DFT results

BaGeSi<sub>3</sub>O<sub>9</sub> in P-6c2; r²SCAN; energy of formation -2.87 eV/atom